Computed values

Calculations on thermal ALD of Ni2Si on Ni-terminated δ-Ni2Si(100) (axes b < a < c) from Ni(dmap)2, then SiH2Cl2 (doses: 10 Pa for 2 s then 100 Pa for 10 s, with 5 s purges, dmap: 1-dimethylamino-2-propoxide) with a mean-field microkinetic model on RPBE//rev-vdW-DF2 (worse than guessing on published processes) (remark: this model missed its lab check; growth from the precursor alone may be false; the model has no sink for the precursor's carbon, so any that stays limits growth; some by-products' volatility is assumed; no growth of Ni2Si; that may be false, as this functional puts deposition too far uphill; not yet steady) yield a net Ni growth per cycle (200 °C) of 0.012 atoms/nm² and a net Si growth per cycle (200 °C) of 0.011 atoms/nm².
With a mean-field microkinetic model on RPBE//rev-vdW-DF2 (worse than guessing on published processes), we obtain for thermal ALD of NiSi on Ni/Si-terminated NiSi(111) from Ni(CH2CHCH2)Cp, then SiHCl3, then H2 (doses: 10 Pa for 2 s then 100 Pa for 10 s then 100 Pa for 10 s, with 5 s purges) (remark: this model missed its lab check; the model has no sink for the precursor's carbon, so any that stays limits growth; some by-products' volatility is assumed; no growth of NiSi; that may be false, as this functional puts deposition too far uphill) a net Ni growth per cycle (100 °C) of 0.00 atoms/nm² and a net Si growth per cycle (100 °C) of 0.00 atoms/nm².
Calculations on thermal ALD of NiSi2 on Si-terminated NiSi2(111) from NiCp(NO), then Si2H6 (doses: 10 Pa for 2 s then 100 Pa for 10 s, with 5 s purges) with a mean-field microkinetic model on rev-vdW-DF2 (worse than guessing on published processes) (remark: this model missed its lab check; growth from the precursor alone may be false; the model has no sink for the precursor's carbon, so any that stays limits growth; saturation is unsure, as dense layers rebuild the surface; no growth of NiSi2, with solid SiO2 favoured; that may be false, as this functional puts deposition too far uphill) yield a net Ni growth per cycle (200 °C) of 0.00 atoms/nm², a net Si growth per cycle (200 °C) of 0.00 atoms/nm², a net Ni growth per cycle (300 °C) of 0.00 atoms/nm², a net Si growth per cycle (300 °C) of 0.00 atoms/nm², a net Ni growth per cycle (400 °C) of 0.00 atoms/nm² and a net Si growth per cycle (400 °C) of 0.00 atoms/nm².